Calculated properties

TiCo2Al2 (R3m) / GGA-PBEsol / lowest optical phonon at the zone centre (negative if imaginary) 76.45 cm⁻¹
Na2HOBr (P21/m) / GGA-PBEsol / lowest optical phonon at the zone centre (negative if imaginary) 56.37 cm⁻¹
Cu4 Pd4 Pt1 (I4/mmm) / PET-OMat-S (machine-learned potential) / lowest optical phonon at the zone centre (negative if imaginary) 87.54 cm⁻¹
MnFeGe (Pmmn) / SevenNet-l3i5 (machine-learned potential) / lowest optical phonon at the zone centre (negative if imaginary) 22.69 cm⁻¹
inverse Heusler Mn2FeAl (F-43m) / MACE-MPA-0 (machine-learned potential) / lowest optical phonon at the zone centre (negative if imaginary) 170.3 cm⁻¹
Cd1 Co1 O1 S1 (P4/nmm) / CHGNet 0.3.0 (machine-learned potential) / lowest optical phonon at the zone centre (negative if imaginary) 17.96 cm⁻¹
Cr1 Mo2 W1 (F-43m) / GGA-PBEsol / lowest optical phonon at the zone centre (negative if imaginary) 184.9 cm⁻¹
Cd1 Cl6 Cr1 Tl1 (P312) / MACE-MPA-0 (machine-learned potential) / lowest optical phonon at the zone centre (negative if imaginary) 14.91 cm⁻¹
As1 Ga3 P1 Sb1 (Cmc2_1) / SevenNet-0 (machine-learned potential) / lowest optical phonon at the zone centre (negative if imaginary) 41.63 cm⁻¹
Mg1 Rh2 Ta1 (I4/mmm) / PET-OMAD-S (machine-learned potential) / lowest optical phonon at the zone centre (negative if imaginary) 137.9 cm⁻¹
Hf1 Mo1 O8 V2 (Cmm2) / PET-OMat-S (machine-learned potential) (remark: doubtful: it relaxed to a cell whose proportions differ from the given one's by over 8%) / lowest optical phonon at the zone centre (negative if imaginary) 94.73 cm⁻¹
Co1 Ru1 Si2 Ti2 (Pmn2_1) / PET-OMat-S (machine-learned potential) / lowest optical phonon at the zone centre (negative if imaginary) 113.4 cm⁻¹
Ti2MoAl (P4/mmm) / MACE-MPA-0 (machine-learned potential) / lowest optical phonon at the zone centre (negative if imaginary) 146.0 cm⁻¹
Nb2CrRuN2 (P4mm) / GGA-PBEsol / lowest optical phonon at the zone centre (negative if imaginary) 133.1 cm⁻¹
In3 Sn1 (I4/mmm) / MACE-MPA-0 (machine-learned potential) (remark: doubtful: it relaxed to a cell whose proportions differ from the given one's by over 8%) / lowest optical phonon at the zone centre (negative if imaginary) 44.17 cm⁻¹
Ag2 Ba1 Pd1 (R-3m) / GGA-PBEsol / lowest optical phonon at the zone centre (negative if imaginary) 47.63 cm⁻¹